{"compound": "lanthanum yttrium sulfide", "space_group": "P21/m", "system": "300 K", "method": "r²SCAN", "lattice contribution to the thermal conductivity along a within one grain of size 100 nm [W/(m K)]": 0.96, "lattice thermal conductivity κ_L of an individual 100 nm crystallite along the b axis [W/(m K)]": 2.2, "lattice contribution to the thermal conductivity along c within one grain of size 100 nm [W/(m K)]": 1.1}